DFT results

PBE run on BaTeS2 (P-421m, no. 113) finished: density = 4.96 g/cm³, energy above competing phases = 24 meV/atom, cohesive energy = 3.68 eV/atom